{"formula": "amorphous indium gallium zinc oxide with an atomic ratio of In:Ga:Zn = 4:1:1", "case": "In atom (bonded to 6 O at 2.13 to 2.24 Å), defect-free quenched configuration #3", "xc": "LAK on r²SCAN geometries", "remark": "such values missed their lab check, which had only other elements; a learned potential made the glass; the sign means little, as η is near 1", "quadrupole coupling constant C_Q of ¹¹⁵In [MHz]": -64}
{"formula": "gas-phase reaction SiF3(NEt2) → SiF3 + NEt2", "xc": "PBE0-D3(BJ)", "reactant Si-N distance to the leaving group [Å]": 1.671, "total Wiberg-Mayer bond index to the leaving ligand": 0.90, "k_rel (relaxed force constant) of the bond undergoing dissociation [N/m]": 528, "Σq_Bader over the atoms of the leaving ligand, reactant state [e]": -0.73, "electronic dissociation energy to frozen fragments [kJ/mol]": 451}
{"formula": "the gas-phase silylation HfF4 + SiH2Cl2 → Hf(SiHCl2)F3 + HF", "xc": "transition-state theory with Eckart tunneling on ωB97M-V//ωB97X-D3(BJ)", "remark": "not checked against measurements", "log10 per-collision reaction probability (HPL, 100 °C)": -32.5, "log10 per-collision reaction probability (HPL, 200 °C)": -26.6, "log10 per-collision reaction probability (HPL, 300 °C)": -22.7, "log10 per-collision reaction probability (HPL, 400 °C)": -20.0}
{"formula": "TiO2 in the rutile structure with Ti partially replaced by Al and Ta (1 and 1, respectively, in 8 formula units)", "case": "+2% biaxially strained (110) film, most favorable arrangement found, P1 structure, a ≤ b in the ideal rutile setting, single-domain fixed-strain response at 0 K", "xc": "r²SCAN+rVV10 with PBEsol's Born charges and ε∞", "remark": "this method missed its lab check; for one orientation of the dopants; the cell is polar, so this may be a frozen ferroelectric's response; undoped rutile TiO2 comes out much too soft", "average static dielectric constant": 256, "static out-of-plane permittivity": 176, "static εr (E ∥ a)": 201, "static dielectric tensor component εbb": 332, "static dielectric constant along c": 236}
{"formula": "proton dissociation step [Y(H2O)8]^3+ <=> [Y(OH)(H2O)7]^2+ + H^+ in water", "xc": "ωB97M-V/SMD//B3LYP-D4 with 12 explicit outer waters", "remark": "this method missed its lab check; the method's mean absolute error on like measurements is 1.6 log units", "pKa (25 °C)": 6.4, "standard Gibbs energy of reaction (ΔrG°) at 25 °C [kJ/mol]": 36.4}
{"formula": "gamma-InSe", "sg": "R3m", "case": "O on Se's site, on the 3a site with 3 In neighbours at a mean 2.65 Å, in the growth that favours it most, with chemical potentials relative to the elements of -3.19 eV for O and -1.31 eV for Se", "xc": "r²SCAN+rVV10 with HSE06 band edges", "remark": "not checked against measurements", "ΔEf(q = 0) with the Fermi energy at the VBM [eV]": 0.95, "defect formation energy E^f for a mid-gap Fermi level [eV]": 0.95}
{"formula": "wurtzite CdS", "sg": "P63mc", "case": "arsenic on the cadmium site", "xc": "HSE06", "shortest As–S separation, defect charge +3 [Å]": 2.20, "displacement of As from the lattice site in charge state +3 [Å]": 0.01, "shortest As–S separation, defect charge +2 [Å]": 2.34, "displacement of As from the lattice site in charge state +2 [Å]": 0.01, "shortest As–S separation, defect charge +1 [Å]": 2.44, "displacement of As from the lattice site in charge state +1 [Å]": 0.02}
{"formula": "the gas-phase dissociative ionization e⁻ + AlMe(OMe) → AlMe + OCH3⁺ (rearranged) + 2 e⁻", "xc": "r²SCAN-D4//ωB97X-D3(BJ)", "remark": "not checked against measurements", "thermochemical reaction threshold ΔE(0 K) [eV]": 10.92}
{"formula": "gaseous IrH2F⁺", "case": "doublet, cation of: fluorodihydridoiridium", "xc": "ωB97M-V//ωB97X-D3(BJ)", "electronic energy of the S = 3/2 state relative to the S = 1/2 state [eV]": 0.44}
{"formula": "reaction Ti(Cp)* → Ti(cyclo[CCHCHCHCH])* + H* on N/Ti-terminated TiN(100)", "xc": "optB88-vdW//rev-vdW-DF2", "remark": "the same calculation in rev-vdW-DF2 missed its lab check", "activation energy (Ea) relative to the adsorbed reactant state [eV]": 1.51}
{"formula": "NH3 adsorption on the pristine WC(0001) slab with W termination", "case": "adsorbed without dissociation, 1.14/nm²", "xc": "RPBE", "remark": "the same calculation in r2SCAN+rVV10 missed its lab check", "adsorbate binding energy Eb (more negative = stronger binding) [eV]": -0.79}
{"formula": "B-doped wurtzite GaN with B on 8.33% of cation sites", "case": "ε = -3% (biaxial), (0001) film, Ga44B4N48 SQS supercell, collective wurtzite-to-wurtzite inversion via the layered-hexagonal geometry", "xc": "PBEsol", "remark": "not checked against measurements", "ferroelectric switching barrier [meV per formula unit]": 540.7, "total energy change on polarization reversal with the dopant configuration frozen [meV per formula unit]": -0.1}
{"formula": "single interstitial Ru atom in a-Pd80Si20", "case": "largest-void insertion with ionic relaxation, mean of the per-site values", "xc": "RPBE on r²SCAN geometries", "remark": "the same calculation in r2SCAN missed its lab check; a learned potential made the glass; other atoms move most in some hops; the electronic state varies in some hops; single hops understate the barrier to diffusion", "migration barrier of the lowest-energy single hop, relative to its starting site [eV]": 0.93}
{"formula": "H2O2-induced oxidation in water of the Si–Ge linkage in a SiH3–GeH3 cluster representing SiGe", "case": "microsolvated by 3 additional H2O, c(etchant) = 1 mol/L, oxidation in multiple steps", "xc": "DLPNO-CCSD(T)/CBS//B3LYP-D4 plus ωB97M-V/SMD solvation", "remark": "this method missed its lab check", "G_rel of the reactant complex (RC) at 25 °C, with the infinitely separated reactants set to zero [kJ/mol]": 32.0, "Gibbs free energy of the intermediate (adduct) relative to the separated reactants at 25 °C [kJ/mol]": 117.2, "ΔG(TS2) vs. separated reactants (Ge–O forming, Si–Ge and O–O breaking, H transfer, 25 °C) [kJ/mol]": 140.9, "Gibbs energy ΔG of the post-reactive complex relative to the reactants at infinite separation (25 °C) [kJ/mol]": -407.5}
{"formula": "amorphous indium gallium zinc oxide with an atomic ratio of In:Ga:Zn = 1:1:2", "case": "In atom (bonded to 6 O; 2.83 Å from the defect) at interstitial H (charge +1; as a hydroxyl; nearest metals Zn at 2.3 Å, Zn at 2.6 Å, Zn at 2.6 Å, In at 2.7 Å and In at 2.8 Å)", "xc": "HSE06 on r²SCAN geometries", "remark": "such values missed their lab check, which had only other elements; a learned potential made the glass", "quadrupole coupling constant C_Q of ¹¹⁵In [MHz]": 250}
{"formula": "substitutional chlorine impurity (Cl_O) in an amorphous oxide of In and Zn in the atomic ratio 1:2", "case": "O site, d(O–Zn) = 1.87, 1.89 Å and d(O–In) = 2.13 Å in the pristine structure, EF = E_CBM, chemical potentials from ½Cl2 and ½O2", "xc": "HSE06", "remark": "a learned potential made the glass; not checked against measurements; one site in one model; in a larger cell the conduction band may take its electrons; includes a lasting rearrangement of the glass", "formation energy in charge state -1 [eV]": 2.67}
{"formula": "gas-phase ion-pair formation e⁻ + MoCl(OMe) → MoCl⁻ + OCH3⁺ (rearranged) + e⁻", "xc": "B2GP-PLYP-D3(BJ)//ωB97X-D3(BJ)", "remark": "not checked against measurements; a ground state's spin is unsure", "thermochemical reaction threshold ΔE(0 K) [eV]": 9.77}
{"formula": "zirconium-doped HfO2 in the polar Pca2_1 phase, Zr on 75% of cation sites", "case": "zero pressure, one Zr24Hf8O64 SQS", "xc": "PBEsol", "remark": "not checked against measurements", "mean optical dielectric constant": 5.43}
{"formula": "tBuCOOH adsorbed on amorphous SiO2 with 2.1 OSiMe3 and 2.1 OH per nm²", "case": "coverage 0.69 per nm², intact", "xc": "r²SCAN+rVV10", "remark": "distant slab atoms move, so it may depend on the cell's size; one small patch, and a learned potential made the glass; the surface is metastable, as it has a lower form; at best metastable, as a reacted form is lower in r2SCAN+rVV10", "E_def,surf [eV]": 0.33, "deformation energy of the adsorbate [eV]": 0.10, "interaction energy (E_int) of the distorted fragments, adsorbate and surface [eV]": -1.29, "adsorption energy contribution from nonlocal vdW correlation [eV]": -0.31}
{"formula": "1,3-CHD* → cyclo[CH2CHCHCHCHCH]* + H* on the Ru(0001) surface", "case": "chd: 1,3-cyclohexadiene", "xc": "rev-vdW-DF2", "remark": "this method missed its lab check", "activation energy (Ea) relative to the adsorbed reactant state [eV]": 0.02, "transition-state energy referenced to the vapour-phase reactant [eV]": -2.46}
{"formula": "4H-SiC", "sg": "P63mc", "case": "interstitial C next to interstitial O, 4H polytype, charge +1, spin 1/2, about Cs symmetry, nucleus: Si with 4 C at 1.86 to 1.88 Å, 2.76 Å from the atom with the most spin, mean of 2 alike", "xc": "r²SCAN on HSE06 geometries", "atomic spin population (Voronoi partitioning) [electrons]": 0.038}
{"formula": "cubic BN", "sg": "F-43m", "case": "substitutional Se solute on the N site at a coherent (111) twin boundary, rotational twin, charge state +1", "xc": "PBEsol on r²SCAN geometries", "remark": "not checked against measurements", "dopant segregation energy at the site closest to the fault plane, taken from the side of the polar fault with the lower dopant energy, negative values meaning segregation is favored [eV]": -0.169}
{"formula": "near-interface oxygen vacancy in a-Al2O3/a-InGa3Zn2O8", "case": "0.7 Å into the amorphous Al2O3 from interface 1, total charge 0, reaction: the O vacancy + H2 → 2 H on its cations", "xc": "r²SCAN+rVV10 + transition-state theory with a kT/h prefactor", "remark": "one path at one site in one model; not checked against measurements", "log10 kr (s⁻¹, ZPE-corrected, T = 125 °C)": -13.0, "log10 kr (s⁻¹, ZPE-corrected, T = 400 °C)": -2.2}
{"formula": "layered hexagonal phase of AlN with a lutetium cation fraction of 8.33%, constrained to stay flat", "case": "on a wurtzite-phase (0001) template at 0% epitaxial strain, single quasirandom Al44Lu4N48 supercell", "xc": "HSE06 on r²SCAN+rVV10 geometries", "remark": "not checked against measurements", "energy difference from the wurtzite film, E − E_film(wurtzite) [meV per formula unit]": 403.1}